DFT results

charge-compensated Zn-doped tetragonal Hf0.5Zr0.5O2 (P42/nmc) with Zn on 3.12% of cation sites and vacancies on 1.56% of O sites, coherent with the (111) plane of the polar phase at 0% biaxial strain, in its own most stable orientation, one SQS supercell (Zr16Hf15ZnO63) / LDA (remark: not checked against measurements) / mean optical permittivity: 5.36
tetragonal (P42/nmc) Hf0.5Zr0.5O2 with Sn on 37.5% of the cation sites, stress-free, one quasi-random Sn12Hf10Zr10O64 cell / LDA (remark: not checked against measurements; the cell is held, and may deform if free) / mean optical permittivity: 5.19
charge-compensated Sr-doped tetragonal ZrO2 (P42/nmc) with Sr on 6.25% of cation sites and vacancies on 3.12% of O sites, coherent with the (111) plane of the polar phase at -2% biaxial strain, in its own most stable orientation, one SQS supercell (Zr30Sr2O62) / PBEsol (remark: not checked against measurements; the tetragonal cell is distorted, and is tetragonal only on average) / mean optical permittivity: 5.41
La,Ge-codoped t-Hf0.5Zr0.5O2 (P42/nmc) with 6.25% La and 3.12% Ge on the cation sublattice and 1.56% of O sites vacant for charge compensation, fully relaxed, single Zr15Hf14La2GeO63 SQS / LDA (remark: not checked against measurements) / mean optical permittivity: 5.32
polar orthorhombic (Pca21) ZrO2 with Lu on 3.12% of the cation sites and Nb on 3.12% of the cation sites, stress-free, one quasi-random Zr30LuNbO64 cell / PBEsol (remark: not checked against measurements) / mean optical permittivity: 5.55
charge-compensated Al-doped tetragonal Hf0.5Zr0.5O2 (P42/nmc) with Al on 6.25% of cation sites and vacancies on 1.56% of O sites, coherent with the (001) plane of the polar phase at +1% biaxial strain, in its own most stable orientation, one SQS supercell (Hf15Zr15Al2O63) / LDA (remark: not checked against measurements; the tetragonal cell is distorted, and is tetragonal only on average) / mean optical permittivity: 5.13
charge-compensated Er-doped tetragonal Hf0.5Zr0.5O2 (P42/nmc) with Er on 6.25% of cation sites and vacancies on 1.56% of O sites, coherent with the (111) plane of the polar phase at -2% biaxial strain, in its own most stable orientation, one SQS supercell (Hf15Zr15Er2O63) / PBEsol (remark: not checked against measurements; the tetragonal cell is distorted, and is tetragonal only on average) / mean optical permittivity: 5.26
polar orthorhombic (Pca21) Hf0.5Zr0.5O2 with Ce on 9.38% of the cation sites, stress-free, one quasi-random Zr15Hf14Ce3O64 cell / HSE06 (remark: not checked against measurements) / mean optical permittivity: 4.66
polar orthorhombic (Pca21) ZrO2 with Al on 3.12% of the cation sites, Y on 3.12% of the cation sites and compensating vacancies on 1.56% of the O sites, stress-free, one quasi-random Zr30AlYO63 cell / r2SCAN (remark: not checked against measurements) / mean optical permittivity: 4.90
Al,Gd-codoped t-Hf0.5Zr0.5O2 (P42/nmc) with 6.25% Al and 6.25% Gd on the cation sublattice and 3.12% of O sites vacant for charge compensation, fully relaxed, single Hf14Zr14Al2Gd2O62 SQS / r2SCAN+rVV10 (remark: not checked against measurements; the tetragonal cell is distorted, and is tetragonal only on average) / mean optical permittivity: 4.72
La,Ge-codoped t-ZrO2 (P42/nmc) with 6.25% La and 3.12% Ge on the cation sublattice and 1.56% of O sites vacant for charge compensation, fully relaxed, single Zr29La2GeO63 SQS / LDA (remark: not checked against measurements) / mean optical permittivity: 5.47
Hf0.5Zr0.5O2:Co (6.25 cat%) in the monoclinic P21/c phase with compensating V_O on 3.12% of sites, fully relaxed, single Hf15Zr15Co2O62 SQS / r2SCAN+rVV10 (remark: not checked against measurements) / mean optical permittivity: 4.70
polar orthorhombic (Pca21) ZrO2 with Sb on 12.5% of the cation sites and compensating vacancies on 3.12% of the O sites, stress-free, one quasi-random Zr28Sb4O62 cell / LDA (remark: not checked against measurements) / mean optical permittivity: 5.75
lanthanum and yttrium co-doped monoclinic ZrO2 (P21/c) on 3.12% and 3.12% of cation sites respectively, with 1.56% of O sites vacant for charge compensation, fully relaxed, single Zr30LaYO63 SQS / LDA (remark: not checked against measurements) / mean optical permittivity: 5.24
tetragonal (P42/nmc) Hf0.5Zr0.5O2 with Al on 6.25% of the cation sites, Ga on 6.25% of the cation sites and compensating vacancies on 3.12% of the O sites, stress-free, one quasi-random Hf14Zr14Al2Ga2O62 cell / r2SCAN+rVV10 (remark: not checked against measurements; the tetragonal cell is distorted, and is tetragonal only on average) / mean optical permittivity: 4.67
tetragonal P42/nmc phase of HfO2 with Sn on 6.25% of the cation sublattice and charge-uncompensated vacancies on 1.56% of the O sublattice, fully relaxed, single Hf30Sn2O63 SQS / PBEsol (remark: not checked against measurements; the tetragonal cell is distorted, and is tetragonal only on average) / mean optical permittivity: 5.23
polar orthorhombic Hf0.25Zr0.75O2 (space group 29) with cation-site Sc at 6.25% and compensating O vacancies on 1.56% of the O sublattice, fully relaxed, single Zr23Hf7Sc2O63 SQS / PBEsol (remark: not checked against measurements) / mean optical permittivity: 5.37
HfO2, tetragonal, S.G. P42/nmc, cation sites 6.25% Y and 6.25% Nb, coherent with the (001) plane of the polar phase at -2% biaxial strain, in its own most stable orientation, one SQS supercell (Hf28Y2Nb2O64) / r2SCAN (remark: not checked against measurements; the tetragonal cell is distorted, and is tetragonal only on average) / mean optical permittivity: 4.71
charge-compensated Ba-doped tetragonal Hf0.5Zr0.5O2 (P42/nmc) with Ba on 3.12% of cation sites and vacancies on 1.56% of O sites, coherent with the (001) plane of the polar phase at +1% biaxial strain, in its own most stable orientation, one SQS supercell (Zr16Hf15BaO63) / r2SCAN (remark: not checked against measurements; the tetragonal cell is distorted, and is tetragonal only on average) / mean optical permittivity: 4.79
Hf0.5Zr0.5O2, tetragonal, S.G. P42/nmc, 6.25% of cation sites occupied by Si, coherent with the (001) plane of the polar phase at -2% biaxial strain, in its own most stable orientation, one SQS supercell (Hf15Zr15Si2O64) / LDA (remark: not checked against measurements; the tetragonal cell is distorted, and is tetragonal only on average) / mean optical permittivity: 5.19
Y,Si-codoped t-HfO2 (P42/nmc) with 6.25% Y and 3.12% Si on the cation sublattice and 1.56% of O sites vacant for charge compensation, fully relaxed, single Hf29Y2SiO63 SQS / r2SCAN+rVV10 (remark: not checked against measurements) / mean optical permittivity: 4.66
polar orthorhombic ZrO2 (space group 29) with cation-site Mg at 6.25% and compensating O vacancies on 3.12% of the O sublattice, (001) film, 0% biaxial strain, one Zr30Mg2O62 SQS / r2SCAN (remark: not checked against measurements) / mean optical permittivity: 4.87
Nb,N-codoped monoclinic ZrO2 (P21/c) with Nb on 3.12% of cation sites and N on 1.56% of anion sites, fully relaxed, single Zr31NbO63N SQS / HSE06 (remark: not checked against measurements) / mean optical permittivity: 4.61
In- and Nb-codoped o-Hf0.5Zr0.5O2 (Pca2₁), In at 12.5% and Nb at 12.5% of the cation sublattice, fully relaxed, single Hf12Zr12In4Nb4O64 SQS / PBEsol (remark: not checked against measurements) / mean optical permittivity: 5.53